* Fe_5/AlN(10-10) (clean surface), lowest in energy among the flat-lying isomers: r²SCAN+rVV10 shortest Fe-Fe distance in the cluster 2.30 Å, nearest-neighbour distance to surface N 1.91 Å, overall charge state of the cluster from Bader charge analysis 0.32 e, total Hirshfeld spin moment of the cluster 16.2 Bohr magnetons, E_adh (vs. isolated cluster at its as-adsorbed geometry, positive if bound) 9.81 eV